interstitial H atom near the interface of a HfO2 layer on Ge(001), Δz = 7.0 Å into Ge from interface 1 (top (001) face, Ge against HfO2), 2 Ge bonded in the +1 state, 1 Ge in the -1 state by r2SCAN (remark: one site in one model; shallow levels aren't counted) => ground-state charge state in the p-type limit (E_F at the Ge VBM) 1 e, q at E_F = E_CBM of Ge -1 e
interstitial H atom near the interface of a GeO2 layer on Ge(001), interface 2, 7.7 Å deep in Ge, 2 bonded Ge neighbours when charged +1, 1 when charged -1 by r2SCAN (remark: one site in one model; shallow levels aren't counted; its depth differs with its charge) => ground-state charge state in the p-type limit (E_F at the Ge VBM) 1 e, q at E_F = E_CBM of Ge -1 e
interstitial H near the interface of SiO2 on Ge(001), 1.0 Å into the amorphous SiO2 from interface 2, bonded to 1 O at charge +1, bonded to 1 O at charge -1 by TASK (remark: one site in one model; shallow levels aren't counted; includes a wider rearrangement of the stack; the H stays a proton, with its electrons on the stack's own atoms) => ground-state charge state in the p-type limit (E_F at the Ge VBM) 1 e, q at E_F = E_CBM of Ge -1 e